| compound | symmetry | system | functional | remark | result | expt. |
|---|---|---|---|---|---|---|
| trigonal Mg2SiO4 | P-3m1 | Mo substituting for Si, 1 in 6 | r2SCAN-L | doubtful: it includes the strain energy of another functional's geometry | ΔE_sub 4.45 eV | - |
| orthorhombic Ta4Mo3Ir | Pmmm | - | HSE06 | - | isotropic shear modulus μ (Hill approximation) 103.0 GPa; Young's modulus (Voigt–Reuss–Hill average) 273.4 GPa; Poisson's ratio (Voigt–Reuss–Hill average) 0.327 | - |
| zincblende InAs | F-43m | Ti substituting for In, 1 in 16 | SOGGA | - | total magnetic moment per cell 0.927 μ_B; largest on-site spin moment 0.716 μ_B | - |
| tetragonal Ba3Rh2O7 | I4/mmm | neutral vacancy on the Ba sublattice (12-fold site), 24-atom cell | r2SCAN | - | near-Fermi-level density of states (DOS, window half-width ≈ 0.4 eV) 0.430 states/eV per atom; spin polarization ratio near the Fermi energy -62.34 %; total magnetic moment per cell 7.252 μ_B; largest on-site spin moment 0.950 μ_B | - |
| Ti5Ru | P63/mmc | (10-10) surface, 14.1 Å film | r2SCAN+SOC | doubtful: it includes the strain energy of another functional's geometry | surface energy 1.75 J m-2 | - |
| (11-20) trigonal CaAu2AgAl2 surface | P-3m1 | 6.6 Å film | r2SCAN+SOC | doubtful: it includes the strain energy of another functional's geometry | surface energy 1.11 J m-2 | - |
| cubic MgTaRuCo | F-43m | Rh substituting for Co, 1 in 8 | HSE06 | - | near-Fermi-level density of states (DOS, window half-width ≈ 0.4 eV) 0.124 states/eV per atom | - |
| rhombohedral Ir4Bi3SbSe4 | R3 | - | HSEsol | - | theoretical Eg 1.27 eV | - |
| zircon-type ScVO4 | - | Cu substituting for vanadium, 1 in 8 | HSE06 | - | unit cell dimension a 6.771 Å; lattice parameter c 6.117 Å; ⟨d⟩ from the doped site to its 4 NNs 1.739 Å; per-atom volume change ΔV/V0 0.199 % | - |
| Zr2AuGe2 | P4/mbm | (100) surface, 10.2 Å film | r2SCAN+SOC | doubtful: it includes the strain energy of another functional's geometry | surface energy 1.62 J m-2 | - |
| trigonal Hf2CN4 | P-3m1 | - | WC | doubtful: it includes the strain energy of another functional's geometry | ΔEf -1.23 eV/atom | - |
| monoclinic HfSSe | C2/c | - | rev-vdW-DF2 | doubtful | effective mass of electrons 0.49 mₑ | - |
| monoclinic Hf4Ta4Ga3Si | P2 | - | PET-OMat-S (machine-learned potential) | - | ΔEf -0.38 eV/atom | - |
| monoclinic Mg2C3 | C2/m | W substituting for Mg, 1 in 16 | BEEF-vdW | doubtful: the cell isn't fully relaxed | ΔE_sub 3.24 eV | - |
| (010) monoclinic AlBN2 surface | Pc | 16.9 Å film | BLYP | - | IP 4.82 eV | - |
| InGa2AlO6 | R-3 | neutral Al interstitial, 40-atom cell | WC | - | theoretical largest energy gap near the Fermi level 1.711 eV; theoretical HOMO-LUMO gap 0.000 eV | - |
| (100) tetragonal In4GaAs5 surface | I-4 | 14.2 Å film | PBEsol | - | conduction band minimum below the vacuum level 3.99 eV | - |
| (110) cubic MnAu2Zn surface | Fm-3m | 8.9 Å film | HSE06 | - | E_vac − EF 4.54 eV | - |
| Fe2TiO5 | C2/c | Ni substituting for Fe, 1 in 8 | DD-r2SCANH | - | theoretical largest energy gap near the Fermi level 1.250 eV; theoretical HOMO-LUMO gap 1.250 eV; total magnetic moment per cell 2 μ_B; largest on-site spin moment 3.962 μ_B | undoped Fe2TiO5 (Cmcm): band gap 2.1 eV |
| Sc3Ni2Ga | P4/mmm | (101) surface, 12.0 Å film | HSE06 | - | E_vac − EF 3.62 eV | - |
| cubic TiSiO4 | F-43m | - | HSE06 | - | theoretical largest energy gap near the Fermi level 5.825 eV; theoretical HOMO-LUMO gap 5.825 eV | - |
| (100) tetragonal CaCoMnGe2 surface | I-4m2 | 5.9 Å film | LDA | - | E_vac − EF 4.08 eV | - |
| cubic CaY6Se8 | Fm-3m | neutral vacancy on the Y sublattice, 60-atom cell | r2SCAN | doubtful | near-Fermi-level density of states (DOS, window half-width ≈ 0.4 eV) 0.315 states/eV per atom | - |
| orthorhombic InGaAlP3 | Pmm2 | - | r2SCAN | - | theoretical Eg 1.82 eV | - |
| (110) cubic Nb2CrMn surface | Fm-3m | 8.6 Å film | PBEsol | - | net spin moment 0.34 Bohr magnetons per atom | - |
| tetragonal CaZrV2O8 | I-4m2 | - | HISS | - | theoretical largest energy gap near the Fermi level 4.854 eV; theoretical HOMO-LUMO gap 4.854 eV | - |
| (110) tetragonal Ta8Ni surface | I4/mmm | 13.5 Å film | r2SCAN | - | surface energy 2.78 J m-2 | - |
| triclinic Ba3Hf3As2P4 | P-1 | - | HSE06 | - | ΔEf -1.26 eV/atom | - |
| (010) orthorhombic Sr2GdO4 surface | Pbam | 10.0 Å film | HSE06 | doubtful: it includes the strain energy of another functional's geometry | surface energy 0.91 J m-2 | - |
| orthorhombic CoAg4Al3 | Pmm2 | Fe substituting for Co, 1 in 4 | BEEF-vdW | doubtful: it includes the strain energy of another functional's geometry | ΔE_sub 0.27 eV | - |
| (100) monoclinic LaRhSi2 surface | P21/m | 8.8 Å film | HSEsol+SOC | - | near-Fermi-level density of states (DOS, window half-width ≈ 0.2 eV) 0.349 states/eV per atom | - |
| (110) orthorhombic Sc2Cu2Sn surface | Cmmm | 7.9 Å film | r2SCAN+SOC | - | theoretical Eg 0.00 eV | - |